Simulation summary

Formula & Symmetry & System & Method & Remark & Result \\
\hline
alpha-Al2O3 & No. 167 & C-F pair (CAl–FO), minimum-energy configuration at every charge state & DD-r2SCAN & not checked against measurements & minimum principal component of the elastic dipole tensor for q = 0 (positive = expansive) -2.1 eV; intermediate eigenvalue of the elastic dipole tensor in charge state 0 (positive for lattice expansion) -1.2 eV; largest eigenvalue of the defect force-dipole tensor at charge 0 (positive when the defect expands the lattice) 6.3 eV \\
gaseous IrH(chd) & - & name: (1,3-cyclohexadiene)hydridoiridium & ωB97M-V without VV10//ωB97X-D3(BJ) & not checked against measurements & static electronic polarizability (αxx + αyy + αzz)/3 15.3 Å³ \\
a-InGaZnO4 (cooled at 270 K/ps) with interstitial O & - & at a site where it rests at charge 0 as a peroxide ion, with O bonded to Zn at 2.00 Å, In at 2.07 Å, Ga at 2.30 Å, and O bonded to Ga at 1.95 Å, In at 2.31 Å, In at 2.56 Å & HISS & a learned potential made the glass; not checked against measurements, and a related check on crystals missed; one site in one model; includes a lasting rearrangement of the glass & (2-/0) defect level below the bottom of the conduction band 1.30 eV; (2-/0) defect level above the top of the valence band 2.21 eV \\
the gas-phase dissociative ionization e⁻ + Zr(MeCp)Me → Zr(MeCp) + CH3⁺ + 2 e⁻ & - & - & r2SCAN-D4//ωB97X-D3(BJ) & not checked against measurements; a ground state's spin is unsure & thermodynamic threshold (T = 0 K) 13.01 eV \\
initially bare amorphous HfO2, after replacing 2.5 O per nm² by 2 Br each & - & 1.20 nm² cell & RPBE//r2SCAN+rVV10 & a rebuilt layer, which a real surface needn't reach; one patch of a glass that a learned potential made & vacuum level shift relative to the unmodified surface, referenced to the electrostatic potential deep in the slab 0.41 eV \\
the reaction SiHI* → SiI* + H* on Ni/Si-terminated NiSi(111) & - & - & harmonic transition-state theory on r2SCAN+rVV10//rev-vdW-DF2 & the same calculation in rev-vdW-DF2 missed its lab check on barriers; the saddle has no imaginary mode on a rigid slab & log10 of the forward rate constant in s⁻¹ at 200 °C 7.0; log10 of the forward rate constant in s⁻¹ at 300 °C 8.0; log10 of the forward rate constant in s⁻¹ at 400 °C 8.6; log10 of the reverse reaction rate per site in s⁻¹ at unit coverages and 300 °C -1.3 \\
gaseous GeOF2 & - & name: difluorooxogermanium & binary-encounter-Bethe (BEB) theory on Hartree-Fock orbitals with an ωB97M-V threshold & not checked against measurements & total electron-impact ionization cross section Q_ion(12 eV) 0.00817 Å²; total electron-impact ionization cross section Q_ion(15 eV) 0.263 Å²; total electron-impact ionization cross section Q_ion(20 eV) 0.992 Å²; total electron-impact ionization cross section Q_ion(30 eV) 2.77 Å²; total electron-impact ionization cross section Q_ion(50 eV) 4.66 Å²; total electron-impact ionization cross section Q_ion(70 eV) 5.43 Å² \\
CH3NH2(ads) on PtSi(011) (b < a < c setting) with outermost Si layer & - & - & r2SCAN+rVV10//rev-vdW-DF2 & the same calculation in rev-vdW-DF2 missed its lab check & adsorbate binding energy (negative = attractive) -1.76 eV; formation energy relative to CH4(g), NH3(g) and H2(g) -0.61 eV \\
monoclinic ZrO2 & - & H at an interstitial site (H(i)), total spin moment of 0 μB in the +1 charge state and 1 μB in the 0 charge state & HISS & one charge is never the lowest (negative U); from an extrapolated curve; such values missed their lab check & ΔE_rel at q = 0, initial geometry q = +1 0.83 eV; Huang–Rhys factor for lattice relaxation after the charge-state change +1 → 0, evaluated in charge state 0 16 \\
amorphous gallium zinc oxide with an atomic Ga:Zn ratio of 1:5 & - & Zn atom (bonded to 4 O at 1.94 to 2.06 Å), pristine, quenched model 2 & HSE06 on r2SCAN geometries & such values missed their lab check; a learned potential made the glass & ⁶⁷Zn quadrupole coupling C_Q (eQV_zz/h) 29.2 MHz \\
bare W(110) & - & C atom (bonded to O and 2 C, and to 2 W of the surface) of intact adsorbed acetylacetone (enol), coverage 0.88 per nm² & r2SCAN+rVV10 & - & C–O bond length 1.46 Å; minimum C–C bond length 1.47 Å; longest C–C bond length 1.50 Å; shortest C(adsorbate)–W(surface) bond length 2.38 Å; distance from C to the farthest surface W atom bonded to it 2.53 Å; height along the surface normal, measured from the adsorbate-free slab's topmost heavy atom 2.0 Å \\
InMe3 adsorbed on bare Ge(100), with buckled dimers (p(2×2)) & - & coverage 0.78 per nm², reacted: split into InC2H6 (on Ge) and CH3 (on Ge), 1 In-C bond opened & r2SCAN+rVV10 & - & nonlocal dispersion contribution to the adsorption energy -0.38 eV \\
freestanding Hf0.5Zr0.5O2 membrane with (100) faces and 8 cation layers, derived from the tetragonal P42/nmc polymorph & - & Miller indices referred to a 3.6 × 3.6 × 5.2 Å cell, alternating Hf and Zr planes, 5 H2O adsorbed per 37 Å² cell on each surface & r2SCAN+rVV10 & not checked against measurements; some molecules are loosely bound and turn easily; sensitive to the arrangement of H & average M–O_3c bond length at the higher-vacuum-level surface 2.08 Å; mean Bader charge qB of oxygen with 3 cation neighbours at the face where the vacuum level is higher -1.30 e; average bond length of OH bonded to 1 cation on the surface with the higher vacuum level 2.03 Å; atoms-in-molecules (AIM) charge averaged over OH species bonded to 1 cation on the face with the higher-lying vacuum level -0.68 e; avg. bond length of OH bound to 3 cations (higher-E_vac face) 2.32 Å; avg. Bader charge of 3-fold cation-coordinated OH on the slab face with higher E_vac -0.70 e \\
α-cristobalite SiO2(101) with 4.9 single silanols per nm² & - & Mg atom (in C5H5Mg; bonded to 5 C, and to 2 O of the surface) of the adsorbed product of the step O-H* + MgCp2 → O-Mg(C5H5)* + CpH, coverage 0.61 per nm² & HSE06 ΔSCF on r2SCAN+rVV10 geometries & its lab check passed, but had no case like this; its calibration, in a metal, may not carry over; the product may have lower forms & Mg 2p3/2 core-electron binding energy (CEBE) from the adsorbate-free substrate's vacuum level on a scale anchored to one measured line 56.56 eV \\
Ruddlesden-Popper phase Sr2TiO4 with 1 La-for-Sr and 1 Al-for-Ti substitutions per 4 formula units & - & lowest arrangement found, stress-free, space group Pmm2, the ideal Ruddlesden-Popper cell's axes a ≤ b, single domain at 0 K and fixed strain & r2SCAN+rVV10 with PBEsol's Born charges and ε∞ & this method missed its lab check & b-axis relative permittivity between −1 and +1 MV/cm 43.8; b-axis polarisation at 1 MV/cm relative to zero field 3.79 μC/cm²; stored energy density U under an electric field of 1 MV/cm along b 1.88 J/cm³ \\
the reaction CH3CH2CH2CH3* → CH3CH2CH2CH2* + H* on Ru(10-15) & - & - & RPBE//rev-vdW-DF2 & not checked against measurements & ΔE of reaction with adsorbates at infinite separation -0.18 eV \\
Al & No. 225 & cleavage along a (111) plane doped with Mo at Al sites, 1 Mo per 4 primitive in-plane unit cells (planar density 3.63 × 10¹⁴ cm⁻²), electrically neutral cell, fracture plane between layers initially 2.30 Å apart & DFT-r2SCAN & - & traction at a rigid opening displacement of 0.25 Å 12.9 GPa; traction at a rigid opening displacement of 0.45 Å 16.2 GPa; traction at a rigid opening displacement of 0.51 Å 16.4 GPa; traction at a rigid opening displacement of 0.65 Å 15.8 GPa; traction at a rigid opening displacement of 0.9 Å 12.8 GPa; traction at a rigid opening displacement of 1.4 Å 7.40 GPa \\
polar Pca2₁ phase of ZrO2 with 6.25 cat.% Sc and compensating vacancies on 1.56% of O sites & - & (111) layer strained biaxially by -3%, random alloy modelled by a single Zr30Sc2O63 SQS, no domain walls, long axis as 1 and polarization direction as 3, fluorite taken as the nonpolar reference & r2SCAN+rVV10 & not checked against measurements & effective d33 of a film clamped by its substrate, along the film normal -4.32 pm/V \\
clean InP(110) & - & C atom (in CH3; bonded to 3 H, and to In of the surface) of reacted GaMe3 (split into C2H6Ga (on P) and CH3 (on In)), coverage = 0.68/nm2 & HSE06 ΔSCF on r2SCAN+rVV10 geometries & not checked against measurements; other products may be lower & ΔBE(C 1s) vs. C bonded to 3 H and Ga in GaMe3(g) -1.71 eV \\
an isolated pair of neutral Xe and La atoms & - & lowest electronic state found, classical scattering by the repulsive part of the potential, by centre-of-mass energy & scalar-relativistic LDA & not checked against measurements & momentum-transfer cross section at 100 eV 6.75 Å²; momentum-transfer cross section at 300 eV 4.06 Å²; momentum-transfer cross section at 1000 eV 2.17 Å²; momentum-transfer cross section at 3000 eV 1.14 Å² \\
gas-phase dissociative electron attachment e⁻ + RhMeCl → RhCl⁻ + CH3 & - & - & B2GP-PLYP-D3(BJ)//ωB97X-D3(BJ) & not checked against measurements & thermodynamic threshold (T = 0 K) 0.73 eV \\
Al_ad on Al-terminated NiAl(111) (CsCl type) & - & most stable bulk-truncated termination & DFT-r2SCAN & not checked against measurements; this ideal face wouldn't be stable in equilibrium & E_f^eff at 300 °C (relative to stoichiometric bulk) 0.45 eV \\
amorphous In-Ga-Zn oxide (In:Ga:Zn = 2:1:3) & - & Ga atom (bonded to 4 O; 3.52 Å from the defect) at an O vacancy holding two H (charge +2; as one H on metal and a hydroxyl; the missing O was bonded to 1 In and 2 Zn; nearest metals Zn at 1.9 Å, In at 2.2 Å, Zn at 2.4 Å, In at 3.1 Å and Zn at 3.6 Å) & DFT-r2SCAN & not checked against measurements; a learned potential made the glass; without the cell's charged background, about 0.2 eV higher per unit of positive charge; with the core hole its sign may differ & initial-state Ga 1s binding energy relative to the average for gallium in the defect-free film -0.11 eV; ΔEB(Ga 1s, initial state) with respect to the same site in the defect-free cell 0.19 eV \\
the aqueous cleavage of the Si-O bond of Si(OH)3-OHf(OH)3 (a cluster model of a silicate of Hf) by OH⁻ & - & 3 further explicit waters, etchant at 1 mol/L, associative path & ωB97M-V/SMD//B3LYP-D4 & this method missed its lab check; in ωB97M-V/SMD it lies below a neighboring minimum, so is no barrier from that side; includes the metal's uptake of water; the metal may hold too few waters; forms with a further bridge, which can be much lower, were left out & Gibbs energy ΔG of transition state 2 (transfer of hydrogen) relative to the infinitely separated reactants at 25 °C -20.7 kJ/mol \\